{"formula": "bare Ni(111)", "case": "ordered monolayer of the phosphonic acid C8H19O3P (R-PO(OH)2 → RPO3* + H2, R = octyl), 4.81 molecules per nm², 1 per cell", "xc": "BEEF-vdW on rev-vdW-DF2 geometries", "remark": "not checked against measurements; uncertain by about 0.2 μB", "m_spin(coated FM slab) − m_spin(uncoated FM slab) [μB per molecule]": 0.7}
{"formula": "bare (0001)-oriented cobalt surface", "case": "ordered monolayer of the alkyne C20H38 (R-C≡CH → RCC* + ½ H2, R = octadecyl), 4.76 molecules per nm², 1 per cell", "xc": "r2SCAN+rVV10 on rev-vdW-DF2 geometries", "remark": "not checked against measurements; uncertain by about 0.2 μB", "m_spin(coated FM slab) − m_spin(uncoated FM slab) [μB per molecule]": -0.3}